{"formula": "RaU(PO4)2", "sg": "C2/c", "xc": "r2SCAN+U", "site-resolved magnetic moment (U) [μB]": 1.73}
{"formula": "Sc4AsPTe2", "sg": "P2/m", "xc": "DFT (r2SCAN)", "shear modulus μ [GPa]": 54.1, "E [GPa]": 133, "Poisson ratio": 0.23, "D_calc [g cm⁻³]": 5.01, "bulk modulus −V(∂P/∂V) [GPa]": 80.9, "universal anisotropy index A^U": 0.39}
{"formula": "rhombohedral Al2MgO4", "sg": "R3m, #160", "xc": "DFT (r2SCAN)", "calculated band-gap energy [eV]": 5.66}
{"formula": "dhcp Pd", "sg": "P63/mmc, #194", "xc": "DFT (r2SCAN)", "Pd 4d projected DOS at the Fermi level (states/eV per Pd atom)": 1.23}
{"formula": "monoclinic AlAu8Cu2", "sg": "C2/m, #12", "xc": "DFT (r2SCAN)", "avg. Im ε_inter for λ from 800 to 2500 nm": 32}
{"formula": "cubic YLiFr2Br6", "sg": "Fm-3m, #225", "xc": "r2SCAN+rVV10", "electric field gradient V_zz at Fr [×10²¹ V/m²]": 0.00, "electric field gradient V_zz at Li [×10²¹ V/m²]": 0.00, "electric field gradient V_zz at Y [×10²¹ V/m²]": 0.00, "electric field gradient V_zz at Br [×10²¹ V/m²]": 10.6, "asymmetry parameter of the electric field gradient at Br": 0.00, "Br quadrupolar coupling constant C_Q (absolute value) [MHz]": 79.2}
{"formula": "Ba3Rh4Ge4", "sg": "I-43m", "xc": "DFT (r2SCAN)", "shortest Rh–Ge bond length [angstrom]": 2.51, "shortest Ba–Ge bond length [angstrom]": 3.23}
{"formula": "monoclinic SnN2F2", "sg": "Cm, #8", "xc": "r2SCAN+rVV10", "electron effective mass m* [m₀]": 1.40}
{"formula": "monoclinic Y3TbS6", "sg": "P21/m, #11", "xc": "r2SCAN shifted to the HSE06 gap", "zero-frequency electronic refractive index": 2.48, "high-frequency dielectric constant": 6.16, "n at 589 nm": 2.65, "Δn(λ → ∞)": 0.027, "Δn(589 nm)": 0.037, "energy at which direct absorption first reaches 1 per micrometre [eV]": 2.57}
{"formula": "orthorhombic GaCu2Se3", "sg": "Imm2, #44", "xc": "DFT (r2SCAN)", "plasma energy [eV]": 2.99, "Fermi velocity v_F (rms) [×10⁵ m/s]": 3.81, "figure of merit ρ_0λ [×10⁻¹⁶ Ω m²]": 22.3, "lowest free-carrier plasma energy [eV]": 2.64, "ω_p,max [eV]": 3.28, "ρ × λ (best axis) [×10⁻¹⁶ Ω m²]": 19.2}
{"formula": "hexagonal Ga5PdSc3", "sg": "P-62m, #189", "xc": "DFT (r2SCAN)", "shear modulus μ [GPa]": 70.7, "E [GPa]": 174, "Poisson ratio": 0.23, "D_calc [g cm⁻³]": 6.27, "bulk modulus −V(∂P/∂V) [GPa]": 106, "universal anisotropy index A^U": 0.17}
{"formula": "orthorhombic Ce2RbS4", "sg": "Pnma, #62", "xc": "r2SCAN+rVV10", "magnetic moment [Bohr magnetons per atom]": 0.01}
{"formula": "GaSn3", "sg": "Cmcm", "xc": "DFT (r2SCAN)", "D(E_F) [per eV per atom]": 0.41}
{"formula": "trigonal VTiBa2S6", "sg": "P-3m1, #164", "xc": "DFT (r2SCAN)", "shortest V–S bond length [angstrom]": 2.38, "shortest Ti–S bond length [angstrom]": 2.42, "shortest Ba–S bond length [angstrom]": 3.39}
{"formula": "Sr5Pd2Au2", "sg": "Cmce", "xc": "DFT (r2SCAN)", "stiffness coefficient c11 [GPa]": 63.5, "stiffness coefficient c12 [GPa]": 24.0, "stiffness coefficient c13 [GPa]": 24.5, "stiffness coefficient c22 [GPa]": 54.0, "stiffness coefficient c23 [GPa]": 28.0, "stiffness coefficient c33 [GPa]": 53.4}
{"formula": "tetragonal AuBaSb", "sg": "I41md, #109", "xc": "r2SCAN+rVV10", "plasma energy [eV]": 0.59, "Fermi velocity v_F (rms) [×10⁵ m/s]": 3.84, "figure of merit ρ_0λ [×10⁻¹⁶ Ω m²]": 661, "lowest free-carrier plasma energy [eV]": 0.52, "ω_p,max [eV]": 0.72, "ρ × λ (best axis) [×10⁻¹⁶ Ω m²]": 560}
{"formula": "triclinic TcTlHBr6", "sg": "P1, #1", "xc": "r2SCAN+rVV10 shifted to the HSE06 gap", "zero-frequency electronic refractive index": 2.22, "high-frequency dielectric constant": 4.92, "n at 589 nm": 2.45, "Δn(λ → ∞)": 0.186, "Δn(589 nm)": 0.269, "energy at which direct absorption first reaches 1 per micrometre [eV]": 2.37}
{"formula": "monoclinic Ga2PbBr8", "sg": "C2/m, #12", "xc": "r2SCAN+rVV10", "band-gap shift per unit pressure [meV/GPa]": -275, "calculated derivative of the band gap with respect to ln V [eV]": 2.40, "calculated direct-gap volume deformation potential a_V [eV]": 1.95, "bulk modulus −V(∂P/∂V) [GPa]": 8.7}
{"formula": "trigonal Sm2O2CN2", "sg": "P-3m1, #164", "xc": "DFT (r2SCAN)", "electric field gradient V_zz at N [×10²¹ V/m²]": 1.42, "asymmetry parameter of the electric field gradient at N": 0.00, "N quadrupolar coupling constant C_Q (absolute value) [MHz]": 0.703, "highest N NQR frequency [MHz]": 0.527}
{"formula": "trigonal IrCrAgO6", "sg": "P-31c, #163", "xc": "DFT (r2SCAN)", "formation energy per atom [eV atom⁻¹]": -1.03}
{"formula": "antiperovskite SnSc3C", "xc": "DFT (r2SCAN)", "remark": "metallic, and in good metals electrons carry most of the heat", "electronic thermal conductivity κ_e at 300 K estimated using the Wiedemann-Franz law [W/(m·K)]": 29, "ratio of bulk to shear moduli (K/G)": 1.22, "P-wave velocity V_P [km/s]": 6.88, "sound velocity v_T (shear mode) [km/s]": 4.31, "average acoustic velocity [km/s]": 4.74, "Debye temperature θ_D [K]": 534, "minimum lattice thermal conductivity κ_min [W/(m·K)]": 1.2}
{"formula": "cubic SnPdRhZr", "sg": "F-43m, #216", "xc": "DFT (r2SCAN)", "volume-specific absorption cross-section σ_abs/V of a small sphere in H₂O (400–700 nm) [μm²/μm³]": 11, "volume-specific absorption cross-section σ_abs/V of a small sphere in H₂O (700–1350 nm) [μm²/μm³]": 7.0}
{"formula": "YNi5Zn7", "sg": "Imm2", "xc": "DFT (r2SCAN)", "volume-specific absorption cross-section σ_abs/V of a small sphere in H₂O (400–700 nm) [μm²/μm³]": 17, "volume-specific absorption cross-section σ_abs/V of a small sphere in H₂O (700–1350 nm) [μm²/μm³]": 4.4}
{"formula": "TlPbI2Cl", "sg": "Cmcm", "xc": "r2SCAN + spin-orbit coupling", "magnitude of the valence-band spin splitting [meV]": 0.00, "valence-band spin-splitting constant [eV Å]": 0.00, "conduction-band spin splitting [meV]": 0.00, "linear spin-splitting coefficient of the conduction band [eV Å]": 0.00}
{"formula": "Tl3Sm2DyS6", "sg": "C2/m", "xc": "r2SCAN+rVV10", "splitting of the top two valence bands [eV]": 1.06}
{"formula": "CoCO3", "sg": "R-3c", "xc": "r2SCAN+U", "stiffness coefficient c11 [GPa]": 267, "stiffness coefficient c12 [GPa]": 113, "stiffness coefficient c13 [GPa]": 83.7, "stiffness coefficient c33 [GPa]": 160, "stiffness coefficient c44 [GPa]": 54.4, "stiffness coefficient c14 [GPa]": 17.7}
{"formula": "rhombohedral Sr3SeO6", "sg": "R-3, #148", "xc": "DFT (r2SCAN)", "bulk modulus K [GPa]": 116}
{"formula": "tetragonal TiNdGe", "sg": "P4/nmm, #129", "xc": "DFT (r2SCAN)", "Nd 5d projected DOS at the Fermi level (states/eV per Nd atom)": 0.73, "Ti 3d projected DOS at the Fermi level (states/eV per Ti atom)": 1.10, "Ge 4s projected DOS at the Fermi level (states/eV per Ge atom)": 0.012, "Ge 4p projected DOS at the Fermi level (states/eV per Ge atom)": 0.16}
{"formula": "rhombohedral Tl3KCs4Br8", "sg": "R-3m, #166", "xc": "r2SCAN+rVV10 shifted to the HSE06 gap", "ordinary refractive index at 589 nm": 1.86, "real part of the refractive index for E ∥ c at 589 nm": 1.84}
{"formula": "orthorhombic Al2Cu5Pt", "sg": "Pbam, #55", "xc": "DFT (r2SCAN)", "Pt 5d orbital occupancy per atom": 9.1, "Pt 5d-band center vs. E_F (occupied states) [eV]": -4.17, "Cu 3d orbital occupancy per atom": 9.7, "Cu 3d-band center vs. E_F (occupied states) [eV]": -3.45, "Al 3p orbital occupancy per atom": 2.6, "Al 3p-band center vs. E_F (occupied states) [eV]": -4.42}
{"formula": "tetragonal Fe3Mn", "sg": "I4/mmm, #139", "xc": "DFT (r2SCAN)", "plasma energy [eV]": 4.60, "Fermi velocity v_F (rms) [×10⁵ m/s]": 4.04, "figure of merit ρ_0λ [×10⁻¹⁶ Ω m²]": 12.4, "lowest free-carrier plasma energy [eV]": 4.55, "ω_p,max [eV]": 4.69, "ρ × λ (best axis) [×10⁻¹⁶ Ω m²]": 12.2}
{"formula": "monoclinic BiLa4Sb2As", "sg": "P2/m, #10", "xc": "r2SCAN+rVV10", "solar absorptivity of the opaque material [%]": 62, "visible light transmittance of a 10 nm film [%]": 42, "spectral width of the hyperbolic regime [eV]": 0.00, "avg. Im ε_inter for λ from 800 to 2500 nm": 11}